Simulation summary

- orthorhombic TlInSiS4 (Pnma, No. 62): r2SCAN+rVV10 shifted to the HSE06 gap optical absorption edge at 1 μm⁻¹ (direct transitions only) 3.63 eV, computed E_onset − E_g 0.14 eV, optical absorption edge at 10 μm⁻¹ (direct transitions only) 3.94 eV, α_dir(589 nm) 0.00 per μm, ideal PCE at 0.5 μm absorber thickness (direct transitions only) 0.8 %
- Na2MgGeS4 (I-4): r2SCAN shifted to the HSE06 gap optical absorption edge at 1 μm⁻¹ (direct transitions only) 4.08 eV, computed E_onset − E_g 0.08 eV, optical absorption edge at 10 μm⁻¹ (direct transitions only) 4.38 eV, α_dir(589 nm) 0.00 per μm, ideal PCE at 0.5 μm absorber thickness (direct transitions only) 0.0 %
- triclinic C17H15NO4S (P-1, No. 2): r2SCAN+rVV10 shifted to the HSE06 gap optical absorption edge at 1 μm⁻¹ (direct transitions only) 3.88 eV, computed E_onset − E_g 0.11 eV, optical absorption edge at 10 μm⁻¹ (direct transitions only) 4.25 eV, α_dir(589 nm) 0.00 per μm, ideal PCE at 0.5 μm absorber thickness (direct transitions only) 0.1 %
- trigonal PbInAlCl6 (P312, No. 149): r2SCAN shifted to the HSE06 gap + SOC optical absorption edge at 1 μm⁻¹ (direct transitions only) 3.61 eV, computed E_onset − E_g 0.20 eV, optical absorption edge at 10 μm⁻¹ (direct transitions only) 3.79 eV, α_dir(589 nm) 0.00 per μm, ideal PCE at 0.5 μm absorber thickness (direct transitions only) 0.9 %
- monoclinic C16H14I2N2 (P21/c, No. 14): r2SCAN+rVV10 shifted to the HSE06 gap optical absorption edge at 1 μm⁻¹ (direct transitions only) 4.00 eV, computed E_onset − E_g 0.11 eV, optical absorption edge at 10 μm⁻¹ (direct transitions only) 4.05 eV, α_dir(589 nm) 0.00 per μm, ideal PCE at 0.5 μm absorber thickness (direct transitions only) 0.0 %
- triclinic Tl2CoMnCl6 (P-1, No. 2): r2SCAN+U shifted to the HSE06 gap optical absorption edge at 1 μm⁻¹ (direct transitions only) 4.05 eV, computed E_onset − E_g 0.08 eV, optical absorption edge at 10 μm⁻¹ (direct transitions only) 4.64 eV, α_dir(589 nm) 0.00 per μm, ideal PCE at 0.5 μm absorber thickness (direct transitions only) 0.0 %
- RbMgInO3 (Cmcm): r2SCAN shifted to the HSE06 gap optical absorption edge at 1 μm⁻¹ (direct transitions only) 3.69 eV, computed E_onset − E_g 0.11 eV, optical absorption edge at 10 μm⁻¹ (direct transitions only) 4.86 eV, α_dir(589 nm) 0.00 per μm, ideal PCE at 0.5 μm absorber thickness (direct transitions only) 0.5 %
- triclinic C18H18Br2O10 (P-1, No. 2): r2SCAN+rVV10 shifted to the HSE06 gap optical absorption edge at 1 μm⁻¹ (direct transitions only) 3.91 eV, computed E_onset − E_g 0.19 eV, optical absorption edge at 10 μm⁻¹ (direct transitions only) 3.99 eV, α_dir(589 nm) 0.00 per μm, ideal PCE at 0.5 μm absorber thickness (direct transitions only) 0.1 %
- triclinic C5H4LiNO3S (P-1, No. 2): r2SCAN+rVV10 shifted to the HSE06 gap optical absorption edge at 1 μm⁻¹ (direct transitions only) 5.22 eV, computed E_onset − E_g 0.02 eV, optical absorption edge at 10 μm⁻¹ (direct transitions only) 5.33 eV, α_dir(589 nm) 0.00 per μm, ideal PCE at 0.5 μm absorber thickness (direct transitions only) 0.0 %
- triclinic Gd2SiO4(CO3) (P-1, No. 2): r2SCAN shifted to the HSE06 gap optical absorption edge at 1 μm⁻¹ (direct transitions only) 6.90 eV, computed E_onset − E_g 0.13 eV, optical absorption edge at 10 μm⁻¹ (direct transitions only) 7.53 eV, α_dir(589 nm) 0.00 per μm, ideal PCE at 0.5 μm absorber thickness (direct transitions only) 0.0 %
- trigonal LiCaYBr6 (P-31c, No. 163): r2SCAN+rVV10 shifted to the HSE06 gap optical absorption edge at 1 μm⁻¹ (direct transitions only) 5.48 eV, computed E_onset − E_g 0.27 eV, optical absorption edge at 10 μm⁻¹ (direct transitions only) 5.56 eV, α_dir(589 nm) 0.00 per μm, ideal PCE at 0.5 μm absorber thickness (direct transitions only) 0.0 %
- monoclinic Li4AlSbO6 (C2, No. 5): r2SCAN shifted to the HSE06 gap optical absorption edge at 1 μm⁻¹ (direct transitions only) 6.21 eV, computed E_onset − E_g 0.20 eV, optical absorption edge at 10 μm⁻¹ (direct transitions only) 6.54 eV, α_dir(589 nm) 0.00 per μm, ideal PCE at 0.5 μm absorber thickness (direct transitions only) 0.0 %